| formula | space group | case | experiment | method | result |
|---|---|---|---|---|---|
| tetragonal SrAg6As2 | #123 | P = 12 GPa | - | OFR2 | near-Fermi-level density of states (DOS, window half-width ≈ 0.2 eV) 0.333 states/eV per atom |
| La3In4Ge2 | C2/m | +3% biaxial strain in the (001) plane | - | SCAN+rVV10 | near-Fermi-level density of states (DOS, window half-width ≈ 0.2 eV) 0.399 states/eV per atom |
| trigonal Cs2NaMnH6 | #164 | (0001) biaxial strain, ε = +3% | - | AM05 | maximum local spin moment 1.598 μB; E_strained − E_unstrained 3.100 meV/atom; mean in-plane stress σ∥ (positive = tensile) 0.805 GPa |
| hexagonal MgFe6As4 | #187 | - | - | PET-OMat-S (machine-learned potential) | elastic stiffness coefficient c44 78.67 GPa; ν_VRH 0.316; aggregate compressional wave velocity VP 5.757 km s⁻¹; transverse sound velocity vt of the polycrystalline aggregate 2.986 km s⁻¹; ΘD (elastic) 422.1 K |
| ilmenite-type ZnSiO3 | R-3 | +3.6% uniaxial strain along [0001] | - | GGA-PBEsol | E_strained − E_unstrained 9.261 meV/atom; axial stress under uniaxial loading (tensile positive) 9.165 GPa |
| V2InN | P63/mmc | - | - | v2-sregTM | near-Fermi-level density of states (DOS, window half-width ≈ 0.2 eV) 0.738 states/eV per atom |
| rhombohedral Co2NiCu2 | #166 | - | - | SevenNet-0 (machine-learned potential) | K0 207 GPa |
| BaGa2Al2O7 | R32 | - | - | r²SCAN | effective mass of electrons 0.47 m0 |
| tiemannite (mercury selenide) | - | - | formation enthalpy = -58.6 kJ/mol (sphalerite) | MS0 | formation energy per atom -0.23 eV/atom |
| hexagonal SrPdSb | #194 | - | - | rVV10 | near-Fermi-level density of states (DOS, window half-width ≈ 0.2 eV) 0.905 states/eV per atom |
| Ti5W4Al | P4/mmm | - | - | GGA-PBEsol | near-Fermi-level density of states (DOS, window half-width ≈ 0.2 eV) 1.215 states/eV per atom |
| 1T-Lu2CCl2 | #164 | - | a = 3.597, c = 9.092 Å (1T) | rVV10 | crystal density 7.004 g/cm3; mean distance to the closest neighbouring atom 2.564 Å; a-axis length 3.616 Å; lattice parameter c 9.060 Å; average distance from the Lu site to its 6 nearest neighbors 2.590 Å |